Calculations on C11H6ClO3P in P-1 with r2SCAN+SOC yield a r2SCAN Eg w/ SOC of 2.70 eV. Calculations on YBO3 in P-1 with r2SCAN+SOC yield a r2SCAN Eg w/ SOC of 6.00 eV. With r2SCAN+SOC, we obtain for Na2Ga2Te3Se in C2 a r2SCAN Eg w/ SOC of 1.98 eV. With r2SCAN+SOC, we obtain for 36H-SiC a r2SCAN Eg w/ SOC of 2.19 eV. When SiC (4H, P63mc) is measured, the band gap is 3.28 eV. With r2SCAN+SOC, we obtain for Cs3AgSe in P21/m a r2SCAN Eg w/ SOC of 0.12 eV. Calculations on Ca4Zn3F14 in P-62m with r2SCAN+SOC yield a r2SCAN Eg w/ SOC of 5.77 eV. With r2SCAN+SOC, we obtain for Ra(OH)Cl·2H2O in P4/nmm a r2SCAN Eg w/ SOC of 5.37 eV. With r2SCAN+SOC, we obtain for ZnScInTe3 in P21/m a r2SCAN Eg w/ SOC of 0.48 eV. Calculations on C2H5N3S2 in P21 with r2SCAN+SOC yield a r2SCAN Eg w/ SOC of 2.40 eV. With r2SCAN+SOC, we obtain for RhSiTe3 in R-3 a r2SCAN Eg w/ SOC of 0.33 eV. Calculations on ZnBeI4 in I222 with r2SCAN+SOC yield a r2SCAN Eg w/ SOC of 3.10 eV. With r2SCAN+SOC, we obtain for Na2CO3 in P63/mmc a r2SCAN Eg w/ SOC of 3.98 eV.